DFT results

| Crystal | Case | Method | Remark | Result |
|---|---|---|---|---|
| 5-atom Pd cluster on α-cristobalite SiO$_{2}$(101) with 4.9 F per 100 Å² | lowest-energy geometry found, no chemical reaction with the support | r2SCAN+rVV10 | this method missed its lab check; an atom lies within the surface | binding energy per atom against isolated adatoms (positive if bound) 1.27 eV; energy to detach one atom as an isolated adatom 1.62 eV |
| a 2-atom Sb cluster on Si(100)-(2×1), with one H on each dimer atom | lowest form found, unreacted with the surface | r2SCAN+rVV10 | this method missed its lab check; rests on an intact structure that is metastable against reacting with the surface | binding energy per atom against isolated adatoms (positive if bound) 1.32 eV; energy to detach one atom as an isolated adatom 2.65 eV; binding energy per atom against free atoms (positive if bound) 1.55 eV |
| 3-atom Sb cluster on θ-TaN(0001) with a full layer of NH in the sites of the next N | lowest-energy geometry found, no chemical reaction with the support | r2SCAN+rVV10 | this method missed its lab check; the program warned about an electronic state; the slab's magnetism may be an artefact; an idealized termination | binding energy per atom against isolated adatoms (positive if bound) 1.12 eV; energy to detach one atom as an isolated adatom 1.79 eV; binding energy per atom against free atoms (positive if bound) 2.02 eV |
| Zn_6 on β-Si$_{3}$N$_{4}$(10$\bar{1}$0) (4.5 NH$_{2}$ nm⁻² and 4.5 NH nm⁻²) | lowest-energy geometry found, no chemical reaction with the support | PBEsol | the same calculation in r2SCAN+rVV10 missed its lab check; a lower structure may have been missed | binding energy per atom against isolated adatoms (positive if bound) 0.49 eV; energy to detach one atom as an isolated adatom 0.55 eV; energy per atom relative to the bulk metal 0.98 eV; binding energy per atom against free atoms (positive if bound) 0.60 eV; energy to split into adsorbed clusters of 4 and 2 atoms 0.81 eV; energy to split into adsorbed clusters of 3 and 3 atoms 1.24 eV |
| 5-atom Pd cluster on the bare NiAl(110) surface | lowest-energy geometry found, no chemical reaction with the support | RPBE | the same calculation in r2SCAN+rVV10 missed its lab check | binding energy per atom against isolated adatoms (positive if bound) 0.10 eV; binding energy per atom against free atoms (positive if bound) 3.29 eV; energy to split into adsorbed clusters of 3 and 2 atoms 0.24 eV |
| 3-atom Zn cluster on the Ag(111) surface | lowest-energy geometry found, no chemical reaction with the support | RPBE | the same calculation in r2SCAN+rVV10 missed its lab check | binding energy per atom against isolated adatoms (positive if bound) 0.13 eV; energy to detach one atom as an isolated adatom 0.30 eV; energy per atom relative to the bulk metal 0.27 eV; binding energy per atom against free atoms (positive if bound) 0.47 eV |
| a 2-atom Sb cluster on bare InP(110) | lowest form found, unreacted with the surface | r2SCAN+rVV10 | this method missed its lab check | binding energy per atom against isolated adatoms (positive if bound) 0.34 eV; energy to detach one atom as an isolated adatom 0.68 eV; binding energy per atom against free atoms (positive if bound) 2.36 eV |
| adsorbed Sb 5-mer on O-modified W(110) (2×1 adlayer, θ = 1/2, threefold-coordinated sites) | lowest-energy geometry found, no chemical reaction with the support | RPBE | the same calculation in r2SCAN+rVV10 missed its lab check; the flat form isn't level | binding energy per atom against isolated adatoms (positive if bound) -0.28 eV; binding energy per atom against free atoms (positive if bound) 2.37 eV; energy to split into adsorbed clusters of 3 and 2 atoms -1.19 eV |
| Ni_2 cluster on monolayer MoTe$_{2}$ | lowest-energy geometry found, no chemical reaction with the support | r2SCAN+rVV10 | this method missed its lab check; an atom lies within the surface; rests on an intact structure that is metastable against reacting with the surface | binding energy per atom against isolated adatoms (positive if bound) -0.37 eV; energy to detach one atom as an isolated adatom -0.74 eV; energy per atom relative to the bulk metal 1.28 eV; binding energy per atom against free atoms (positive if bound) 3.57 eV |
| a 5-atom Al cluster on monolayer MoSe2 | lowest form found, unreacted with the surface | rev-vdW-DF2 | the same calculation in r2SCAN+rVV10 missed its lab check | binding energy per atom against isolated adatoms (positive if bound) 0.68 eV; energy to detach one atom as an isolated adatom 0.81 eV; energy per atom relative to the bulk metal 1.30 eV; binding energy per atom against free atoms (positive if bound) 2.04 eV; energy to split into adsorbed clusters of 3 and 2 atoms 1.90 eV |
| 6-atom Mn cluster on the bare RuO$_{2}$(110) surface | lowest-energy geometry found, no chemical reaction with the support | r2SCAN+rVV10 | this method missed its lab check; a larger cell may hold a lower, longer shape; rests on an intact structure that is metastable against reacting with the surface; the slab's magnetism may be an artefact | binding energy per atom against isolated adatoms (positive if bound) 0.00 eV; energy to detach one atom as an isolated adatom 0.13 eV; binding energy per atom against free atoms (positive if bound) 3.90 eV; energy to split into adsorbed clusters of 3 and 3 atoms 0.36 eV |
| Ta_n cluster (n = 2) adsorbed on a 1T-phase PtSe$_{2}$ monolayer | putative ground state, reactive adsorption included | r2SCAN+rVV10 | this method missed its lab check; an atom lies within the surface; it reacts with the surface, and a lower structure may well be missing | binding energy per atom against isolated adatoms (positive if bound) 0.47 eV |
| a 4-atom Al cluster on bare GaN(10-10) | lowest form found, unreacted with the surface | PBEsol | the same calculation in r2SCAN+rVV10 missed its lab check; the intact adatom is only metastable | binding energy per atom against isolated adatoms (positive if bound) 0.68 eV; energy to detach one atom as an isolated adatom 1.17 eV |
| 2-atom Nb cluster on the Rh(111) surface | lowest-energy geometry found, no chemical reaction with the support | RPBE | the same calculation in r2SCAN+rVV10 missed its lab check | binding energy per atom against isolated adatoms (positive if bound) -0.18 eV; energy to detach one atom as an isolated adatom -0.35 eV; energy per atom relative to the bulk metal 0.19 eV; binding energy per atom against free atoms (positive if bound) 6.20 eV |
| Mg_6 cluster on clean Si-Co-Si-trilayer-terminated CoSi$_{2}$(111) | lowest-energy geometry found, no chemical reaction with the support | RPBE | the same calculation in r2SCAN+rVV10 missed its lab check; a larger cell may hold a lower, longer shape | binding energy per atom against isolated adatoms (positive if bound) -0.72 eV; energy to detach one atom as an isolated adatom -0.99 eV; energy per atom relative to the bulk metal -0.26 eV; binding energy per atom against free atoms (positive if bound) 1.60 eV; energy to split into adsorbed clusters of 4 and 2 atoms -2.11 eV; energy to split into adsorbed clusters of 3 and 3 atoms -2.36 eV |
| 2-atom Mn cluster on the bare MgO(100) surface | lowest-energy geometry found, no chemical reaction with the support | r2SCAN+rVV10 | this method missed its lab check | binding energy per atom against isolated adatoms (positive if bound) 0.34 eV; energy to detach one atom as an isolated adatom 0.68 eV; binding energy per atom against free atoms (positive if bound) 1.32 eV |